monoclinic ZrO2 (P21/c), Bi on Zr's site, charge 0, spin 1/2, about C1 symmetry, nucleus: O with 2 Zr at 2.03 to 2.14 Å and 1 Bi at 2.13 Å, 2.13 Å from the atom with the most spin
functional: DD-PBE0 on HSE06 geometries
remark: this charge is never the stable one
¹⁷O hyperfine coupling (A_xx + A_yy + A_zz)/3: -40.2 MHz
electron–nuclear dipolar coupling constant T for ¹⁷O (A∥ = A_iso + 2T): -19.3 MHz
e²qQ/h for ¹⁷O: -3.43 MHz
net spin within the atom's Voronoi cell: 0.112 electrons

alpha-Al2O3, Hf–vacancy complex (Hf_Al–V_Al), charge 0, spin 1, about C1 symmetry, nucleus: O with 4 Al at 1.85 to 2.10 Å, 5.55 Å from the atom with the most spin
functional: PBEsol on HSE06 geometries
¹⁷O hyperfine coupling (A_xx + A_yy + A_zz)/3: -12.7 MHz
electron–nuclear dipolar coupling constant T for ¹⁷O (A∥ = A_iso + 2T): -12.8 MHz
e²qQ/h for ¹⁷O: 3.39 MHz
net spin within the atom's Voronoi cell: 0.156 electrons

monoclinic HfO2 (P21/c), Nb on Hf's site, charge 0, spin 1/2, about C1 symmetry, nucleus: O with 1 Nb at 2.00 Å and 2 Hf at 2.07 to 2.13 Å, 2.0 Å from the atom with the most spin
functional: HSE06
¹⁷O hyperfine coupling (A_xx + A_yy + A_zz)/3: 4.18 MHz
electron–nuclear dipolar coupling constant T for ¹⁷O (A∥ = A_iso + 2T): -3.68 MHz
net spin within the atom's Voronoi cell: 0.026 electrons
spin-up minus spin-down s occupation in the atom's PAW sphere: -0.001 electrons
p-projected spin magnetization within the atom's PAW sphere: 0.001 electrons